1. orthorhombic WMoO4 (space group Cmmm): r2SCAN+U energy of formation -2.1 eV per atom
2. Tl2Pt2O7 pyrochlore: r2SCAN meta-GGA energy of formation -0.9 eV per atom
3. orthorhombic Ta6Mo5Pt (space group Immm): r2SCAN meta-GGA energy of formation -0.3 eV per atom
4. cubic Nb6AuSb (space group Pm-3): r2SCAN meta-GGA energy of formation -0.2 eV per atom
5. Cu2CdSnS4 (space group Pmn21): r2SCAN meta-GGA energy of formation -0.5 eV per atom
6. cubic RhSn (space group P213): r2SCAN meta-GGA energy of formation -0.5 eV per atom
7. hexagonal Nb4Al3C6 (space group P63/mmc): r2SCAN meta-GGA energy of formation -0.4 eV per atom
8. NaBiTe2 (space group R-3m): r2SCAN+rVV10 energy of formation -0.6 eV per atom